Simulation summary

C, two-dimensional crystal, two layers, parallel, C over a hollow
functional: DFT (LDA)
remark: doubtful
work function Φ: 4.6 eV